ωB97M-V//ωB97X-D3(BJ) run on the gas-phase protolysis RhF6 + CH3C(O)OH → Rh(CH3C(O)O)F5 + HF (remark: this method missed its lab check on transition metals' reaction enthalpies) finished: reaction enthalpy at 298 K = -106.9 kJ/mol, Gibbs energy of reaction at 100 °C and 1 bar = -104.9 kJ/mol, Gibbs energy of reaction at 200 °C and 1 bar = -104.2 kJ/mol, Gibbs energy of reaction at 300 °C and 1 bar = -103.7 kJ/mol, Gibbs energy of reaction at 400 °C and 1 bar = -103.3 kJ/mol
PW6B95-D3(BJ)//ωB97X-D3(BJ) run on protolysis reaction CH3OH + SiH2(N(CH3)2)(OCH3) → H2 + SiH(N(CH3)2)(OCH3)2 in the gas phase finished: reaction enthalpy at 298 K = -108.4 kJ/mol
PBE0-D3(BJ)//ωB97X-D3(BJ) run on gas-phase insertion reaction of SiF2 with RhCl3 giving Rh(SiClF2)Cl2 (remark: the same calculation in ωB97M-V missed its lab check on transition metals' reaction enthalpies; a ground state's spin is unsure) finished: reaction enthalpy at 298 K = -327.4 kJ/mol
r2SCAN-D4//ωB97X-D3(BJ) run on the gas-phase ligand exchange NbCl5 + GeH4 → NbHCl4 + GeH3Cl (remark: not checked against measurements) finished: reaction enthalpy at 298 K = 48.6 kJ/mol
ωB97M-V//ωB97X-D3(BJ) run on vapor-phase conversion of MoO2F2 and SiCl3 into MoO2F and SiCl3F by an abstraction mechanism (remark: this method missed its lab check on transition metals' reaction enthalpies) finished: reaction enthalpy at 298 K = -108.9 kJ/mol, Gibbs energy of reaction at 100 °C and 1 bar = -111.0 kJ/mol, Gibbs energy of reaction at 200 °C and 1 bar = -111.5 kJ/mol, Gibbs energy of reaction at 300 °C and 1 bar = -111.9 kJ/mol, Gibbs energy of reaction at 400 °C and 1 bar = -112.3 kJ/mol
PBE0-D3(BJ)//ωB97X-D3(BJ) run on gas-phase conversion of MoBr4 to Mo(SiHCl2)Br3 via silylation by SiH2Cl2 with release of HBr (remark: not checked against measurements) finished: reaction enthalpy at 298 K = 78.4 kJ/mol
PBE0-D3(BJ)//ωB97X-D3(BJ) run on gas-phase oxidative addition Ir(C2H4)Cp + HBr → IrH(C2H4)CpBr (remark: the same calculation in ωB97M-V missed its lab check on transition metals' reaction enthalpies) finished: reaction enthalpy at 298 K = -212.3 kJ/mol
PBE0-D3(BJ)//ωB97X-D3(BJ) run on the gas-phase protolysis TiBr3F + HF → TiBr2F2 + HBr (remark: the same calculation in ωB97M-V missed its lab check on transition metals' reaction enthalpies) finished: reaction enthalpy at 298 K = -19.9 kJ/mol
r2SCAN-D4//ωB97X-D3(BJ) run on gas-phase oxidative addition TaHCp2 + HCl → TaH2Cp2Cl (remark: the same calculation in ωB97M-V missed its lab check on transition metals' reaction enthalpies; strong spin-orbit coupling is left out; the path may end in a higher isomer of the product) finished: reaction enthalpy at 298 K = -192.2 kJ/mol
PBE0-D3(BJ)//ωB97X-D3(BJ) run on reaction of ScBr3 with CH3CH2OH to form Sc(CH3CH2O)Br2 and HBr in the gas phase (remark: the same calculation in ωB97M-V missed its lab check on transition metals' reaction enthalpies) finished: reaction enthalpy at 298 K = 10.1 kJ/mol
PW6B95-D3(BJ)//ωB97X-D3(BJ) run on gas-phase formation of Sn(CH3)3Cl and Al(CH3)Cl2 from Sn(CH3)4 and AlCl3 via ligand exchange (remark: not checked against measurements) finished: reaction enthalpy at 298 K = 5.3 kJ/mol
PW6B95-D3(BJ)//ωB97X-D3(BJ) run on the gas-phase protolysis Hf(CH3O)3(NH2) + NH3 → Hf(CH3O)2(NH2)2 + CH3OH (remark: the same calculation in ωB97M-V missed its lab check on transition metals' reaction enthalpies) finished: reaction enthalpy at 298 K = 74.9 kJ/mol
PW6B95-D3(BJ)//ωB97X-D3(BJ) run on the gas-phase protolysis Ti(NH2)3Cl + NH3 → Ti(NH2)4 + HCl (remark: the same calculation in ωB97M-V missed its lab check on transition metals' reaction enthalpies) finished: reaction enthalpy at 298 K = 104.6 kJ/mol
r2SCAN-D4//ωB97X-D3(BJ) run on gas-phase protolysis Cu(acac)2 + H2O2 → Cu(acac)(OOH) + Hacac, Hacac: acetylacetone (enol), acac: acetylacetonate (remark: the same calculation in ωB97M-V missed its lab check on transition metals' reaction enthalpies) finished: reaction enthalpy at 298 K = 68.6 kJ/mol
r2SCAN-D4//ωB97X-D3(BJ) run on the gas-phase abstraction Ti(N(CH3)2)2Cl2 + NH2 → Ti(CH3NCH2)(N(CH3)2)Cl2 + NH3 (remark: the same calculation in ωB97M-V missed its lab check on transition metals' reaction enthalpies) finished: reaction enthalpy at 298 K = -77.0 kJ/mol
r2SCAN-D4//ωB97X-D3(BJ) run on reaction of Mo(CH3O)2Cl3 with CH3OH to form Mo(CH3O)3Cl2 and HCl in the gas phase (remark: the same calculation in ωB97M-V missed its lab check on transition metals' reaction enthalpies) finished: reaction enthalpy at 298 K = 4.6 kJ/mol
PBE0-D3(BJ)//ωB97X-D3(BJ) run on gas-phase reaction Ru(cyclo[CHCHCHCHN])(EtCp) + Si(CH3)(OSiH3)3 → Ru(cyclo[CHCHCHCHN])(CH3) + Si(OSiH3)3(cyclo[C(CH2CH3)CHCHCHCH]), second reactant: a molecular model of a methyl; surface modeled: a low-k organosilicate (remark: not checked against measurements) finished: reaction enthalpy at 298 K = 363.3 kJ/mol
r2SCAN-D4//ωB97X-D3(BJ) run on the gas-phase oxidative addition Ir(acac)(CO) + H2S → IrH(acac)(SH)(CO), acac: acetylacetonate (remark: the same calculation in ωB97M-V missed its lab check on transition metals' reaction enthalpies) finished: reaction enthalpy at 298 K = -214.2 kJ/mol
ωB97M-V//ωB97X-D3(BJ) run on reaction of W(CH3)6 with N2H4 to form W(NH2NH)(CH3)5 and CH4 in the gas phase (remark: this method missed its lab check on transition metals' reaction enthalpies) finished: reaction enthalpy at 298 K = -131.3 kJ/mol, Gibbs energy of reaction at 100 °C and 1 bar = -117.8 kJ/mol, Gibbs energy of reaction at 200 °C and 1 bar = -114.5 kJ/mol, Gibbs energy of reaction at 300 °C and 1 bar = -111.3 kJ/mol, Gibbs energy of reaction at 400 °C and 1 bar = -108.1 kJ/mol
CCSD(T)//ωB97X-D3(BJ) run on gas-phase conversion of MoO2I2 to MoO2(SiCl3)I via silylation by SiHCl3 with release of HI (remark: not checked against measurements; a species has a lower, rearranged form) finished: reaction enthalpy at 298 K = 122.7 kJ/mol
ωB97M-V//ωB97X-D3(BJ) run on gas-phase formation of Ga(C2H5)(CH3)2 and Al(C2H5)(CH3)2 from Ga(C2H5)2(CH3) and Al(CH3)3 via ligand exchange (remark: not checked against measurements) finished: reaction enthalpy at 298 K = 2.7 kJ/mol, Gibbs energy of reaction at 100 °C and 1 bar = -3.9 kJ/mol, Gibbs energy of reaction at 200 °C and 1 bar = -5.7 kJ/mol, Gibbs energy of reaction at 300 °C and 1 bar = -7.5 kJ/mol, Gibbs energy of reaction at 400 °C and 1 bar = -9.4 kJ/mol
r2SCAN-D4//ωB97X-D3(BJ) run on the gas-phase ligand exchange Zr(CH3)3Cl + Al(CH3)3 → Zr(CH3)4 + Al(CH3)2Cl (remark: not checked against measurements) finished: reaction enthalpy at 298 K = 42.5 kJ/mol
ωB97M-V//ωB97X-D3(BJ) run on homogeneous gas reaction in which Rh(CH2CHCH2)(CO)2 oxidatively adds CH3CH2I to afford Rh(CH2CHCH2)(C2H5)I(CO)2 (remark: this method missed its lab check on transition metals' reaction enthalpies; the path may end in a higher isomer of the product) finished: reaction enthalpy at 298 K = -39.4 kJ/mol, Gibbs energy of reaction at 100 °C and 1 bar = 30.8 kJ/mol, Gibbs energy of reaction at 200 °C and 1 bar = 49.8 kJ/mol, Gibbs energy of reaction at 300 °C and 1 bar = 68.7 kJ/mol, Gibbs energy of reaction at 400 °C and 1 bar = 87.4 kJ/mol
PBE0-D3(BJ)//ωB97X-D3(BJ) run on the gas-phase oxidative addition Pt(acac)2 + CH3OH → PtH(CH3O)(acac)2, acac: acetylacetonate (remark: the same calculation in ωB97M-V missed its lab check on transition metals' reaction enthalpies) finished: reaction enthalpy at 298 K = 93.5 kJ/mol
PW6B95-D3(BJ)//ωB97X-D3(BJ) run on the gas-phase silylation Ti(CH3)Cl3 + Si2Cl6 → Ti(SiCl3)Cl3 + SiCl3CH3 (remark: not checked against measurements) finished: reaction enthalpy at 298 K = -23.8 kJ/mol
r2SCAN-D4//ωB97X-D3(BJ) run on the gas-phase protolysis ScCp2Cl + HCl → ScCpCl2 + CpH (remark: the same calculation in ωB97M-V missed its lab check on transition metals' reaction enthalpies) finished: reaction enthalpy at 298 K = -2.0 kJ/mol
r2SCAN-D4//ωB97X-D3(BJ) run on oxidative addition of HCl to Rh(hfac)(CO)2 in the gas phase, giving RhH(hfac)Cl(CO)2, hfac: hexafluoroacetylacetonate (remark: the same calculation in ωB97M-V missed its lab check on transition metals' reaction enthalpies) finished: reaction enthalpy at 298 K = 3.4 kJ/mol
r2SCAN-D4//ωB97X-D3(BJ) run on gas-phase formation of YCl2I and AlClI2 from YCl3 and AlI3 via ligand exchange (remark: not checked against measurements) finished: reaction enthalpy at 298 K = -2.5 kJ/mol
ωB97M-V//ωB97X-D3(BJ) run on reaction of MoCl5 with HBr to form MoBrCl4 and HCl in the gas phase (remark: this method missed its lab check on transition metals' reaction enthalpies) finished: reaction enthalpy at 298 K = -6.0 kJ/mol, Gibbs energy of reaction at 100 °C and 1 bar = -7.7 kJ/mol, Gibbs energy of reaction at 200 °C and 1 bar = -8.1 kJ/mol, Gibbs energy of reaction at 300 °C and 1 bar = -8.5 kJ/mol, Gibbs energy of reaction at 400 °C and 1 bar = -8.8 kJ/mol
r2SCAN-D4//ωB97X-D3(BJ) run on exchange reaction NbBr5(g) + Al(N(CH3)2)3(g) → Nb(N(CH3)2)Br4(g) + Al(N(CH3)2)2Br(g) (remark: not checked against measurements) finished: reaction enthalpy at 298 K = -83.4 kJ/mol
ωB97M-V//ωB97X-D3(BJ) run on the gas-phase protolysis Sn(CH3)3(OH) + H2O → Sn(CH3)2(OH)2 + CH4 finished: reaction enthalpy at 298 K = -56.0 kJ/mol, Gibbs energy of reaction at 100 °C and 1 bar = -50.6 kJ/mol, Gibbs energy of reaction at 200 °C and 1 bar = -49.3 kJ/mol, Gibbs energy of reaction at 300 °C and 1 bar = -48.1 kJ/mol, Gibbs energy of reaction at 400 °C and 1 bar = -46.8 kJ/mol
r2SCAN-D4//ωB97X-D3(BJ) run on the gas-phase protolysis Ga(CH3)2(OH) + H2O → Ga(CH3)(OH)2 + CH4 finished: reaction enthalpy at 298 K = -80.9 kJ/mol